Calculations on Pd substituting for Ir in Y4IrIn [F-43m] (1 in 4) with r²SCAN yield a unit-cell edge length a of 13.71 Å, an average nearest-neighbor distance at the 6-coordinate dopant site of 2.885 Å and a change in cell volume per atom of 0.519 %.
Calculations on MnZn2O3 [Cc] with r²SCAN yield a unit-cell edge length a of 5.645 Å, a cell length b of 9.796 Å and a unit-cell parameter c of 5.600 Å.
Calculations on S substituting for O (5-fold site) in LaFeO3 [Imma] (4.17% S) with r²SCAN yield a unit-cell edge length a of 5.515 Å, a cell length b of 7.975 Å, a unit-cell parameter c of 5.586 Å, an average nearest-neighbor distance at the 2-coordinate dopant site of 2.207 Å and a change in cell volume per atom of 0.509 %.
Calculations on As-site B in enargite Cu3AsS4 (1 in 4) with r²SCAN yield a unit-cell edge length a of 7.259 Å, a cell length b of 6.327 Å, a unit-cell parameter c of 6.078 Å, an average nearest-neighbor distance at the 4-coordinate dopant site of 1.955 Å and a change in cell volume per atom of -3.590 %.
Calculations on Ca2Pt7CuP3 [I-4m2] with r²SCAN yield a unit-cell edge length a of 4.036 Å and a unit-cell parameter c of 26.45 Å.
With GGA-PBEsol, we obtain for Ba3Hf2BiO9 [P-3] a unit-cell edge length a of 5.976 Å and a unit-cell parameter c of 7.333 Å.
With r²SCAN, we obtain for C-site P (site 1 of 3) in SnSi5C3Ge3 [Pmm2] (1 in 12) a unit-cell edge length a of 3.587 Å, a cell length b of 3.604 Å, a unit-cell parameter c of 15.41 Å, an average nearest-neighbor distance at the 4-coordinate dopant site of 2.415 Å and a change in cell volume per atom of 2.274 %.
Calculations on 1T-TaS2 [P-3m1] with r2SCAN+D3(BJ) yield a unit-cell edge length a of 3.362 Å and a unit-cell parameter c of 5.920 Å. Experimentally, it has a = 3.36, c = 5.9 Å (octahedral coordination).
With r²SCAN, we obtain for In substituting for Sn in ZrRu2Sn [Fm-3m] (1 in 8) a unit-cell edge length a of 6.436 Å, an average nearest-neighbor distance at the 8-coordinate dopant site of 2.804 Å and a change in cell volume per atom of 0.099 %.
With GGA-PBEsol, we obtain for ordered Sn0.4Ge0.3Si0.3 [Cm] a unit-cell edge length a of 7.262 Å, a cell length b of 4.199 Å and a unit-cell parameter c of 17.48 Å.
Calculations on Si6CGe5 [C222] with r²SCAN yield a unit-cell edge length a of 5.345 Å, a cell length b of 15.97 Å and a unit-cell parameter c of 5.348 Å.
With r²SCAN, we obtain for LiAgSO4 [I-4] a unit-cell edge length a of 5.079 Å and a unit-cell parameter c of 7.496 Å.
Calculations on Cu-site Pt in 2H-CuAlO2 (1 in 8) with r²SCAN yield a unit-cell edge length a of 2.837 Å, a unit-cell parameter c of 11.43 Å, an average nearest-neighbor distance at the 2-coordinate dopant site of 1.994 Å and a change in cell volume per atom of 0.601 %.
With r²SCAN, we obtain for YNi3Cu9 [P-1] a unit-cell edge length a of 4.764 Å, a cell length b of 6.293 Å and a unit-cell parameter c of 6.315 Å.
With r²SCAN, we obtain for Ga5As4Sb [I-4m2] a unit-cell edge length a of 4.079 Å and a unit-cell parameter c of 28.74 Å.
With r2SCAN+D3(BJ), we obtain for Sn3S2Se4 [P-3m1] a unit-cell edge length a of 3.772 Å and a unit-cell parameter c of 18.46 Å.